Calculated properties

Y3ScSb4 in Cmmm by r2SCAN+rVV10 => interband contribution to ε_2 at 0.5 eV 3.1, interband contribution to ε_2 at 0.75 eV 0.68, interband contribution to ε_2 at 1 eV 11, interband contribution to ε_2 at 1.25 eV 16, interband contribution to ε_2 at 1.5 eV 15, interband contribution to ε_2 at 2 eV 13
Y2Ga6Al in P-3m1 by r2SCAN => interband contribution to ε_2 at 3 eV 22, interband contribution to ε_2 at 5 eV 6.3
Fe2Pd3Ag in P4/mmm by r2SCAN => interband contribution to ε_2 at 3 eV 13, interband contribution to ε_2 at 5 eV 5.4
Ti5Sn3P in P63/mcm by r2SCAN => interband contribution to ε_2 at 3 eV 14, interband contribution to ε_2 at 5 eV 12
ScRuIr2B in P4/mmm by r2SCAN => interband contribution to ε_2 at 0.5 eV 16, interband contribution to ε_2 at 0.75 eV 21, interband contribution to ε_2 at 1 eV 20, interband contribution to ε_2 at 1.25 eV 13, interband contribution to ε_2 at 1.5 eV 12, interband contribution to ε_2 at 2 eV 14
Ca3Rh2Bi3 in Cmcm by r2SCAN+rVV10 => interband contribution to ε_2 at 3 eV 9.8, interband contribution to ε_2 at 5 eV 7.4
La2Ir3CuSn4 in P-4m2 by r2SCAN => interband contribution to ε_2 at 3 eV 8.9, interband contribution to ε_2 at 5 eV 8.8
PdAu15 in P-6m2 by r2SCAN => interband contribution to ε_2 at 3 eV 7.8, interband contribution to ε_2 at 5 eV 4.4
Nb12Pt3In in Pmmm by r2SCAN => interband contribution to ε_2 at 0.5 eV 110, interband contribution to ε_2 at 0.75 eV 84, interband contribution to ε_2 at 1 eV 71, interband contribution to ε_2 at 1.25 eV 56, interband contribution to ε_2 at 1.5 eV 44, interband contribution to ε_2 at 2 eV 32
LaRhZn11 in C2/m by r2SCAN => interband contribution to ε_2 at 0.5 eV 128, interband contribution to ε_2 at 0.75 eV 73, interband contribution to ε_2 at 1 eV 48, interband contribution to ε_2 at 1.25 eV 39, interband contribution to ε_2 at 1.5 eV 29, interband contribution to ε_2 at 2 eV 23
HfTi5Mn4 in P4/mmm by r2SCAN => interband contribution to ε_2 at 0.5 eV 81, interband contribution to ε_2 at 0.75 eV 51, interband contribution to ε_2 at 1 eV 37, interband contribution to ε_2 at 1.25 eV 29, interband contribution to ε_2 at 1.5 eV 22, interband contribution to ε_2 at 2 eV 17
Ba2AuAs2 in C2/m by r2SCAN+rVV10 => interband contribution to ε_2 at 3 eV 11, interband contribution to ε_2 at 5 eV 7.0
CaLaPt2Zn2 in P-3m1 by r2SCAN => interband contribution to ε_2 at 0.5 eV 50, interband contribution to ε_2 at 0.75 eV 30, interband contribution to ε_2 at 1 eV 29, interband contribution to ε_2 at 1.25 eV 26, interband contribution to ε_2 at 1.5 eV 22, interband contribution to ε_2 at 2 eV 12
HfTi2Zn in P4/mmm by r2SCAN => interband contribution to ε_2 at 3 eV 16, interband contribution to ε_2 at 5 eV 6.8
Sm2ReC2 in Pnma by r2SCAN => interband contribution to ε_2 at 0.5 eV 29, interband contribution to ε_2 at 0.75 eV 24, interband contribution to ε_2 at 1 eV 19, interband contribution to ε_2 at 1.25 eV 19, interband contribution to ε_2 at 1.5 eV 19, interband contribution to ε_2 at 2 eV 14
La4Au3Ga in Pmm2 by r2SCAN => interband contribution to ε_2 at 0.5 eV 70, interband contribution to ε_2 at 0.75 eV 49, interband contribution to ε_2 at 1 eV 39, interband contribution to ε_2 at 1.25 eV 27, interband contribution to ε_2 at 1.5 eV 20, interband contribution to ε_2 at 2 eV 15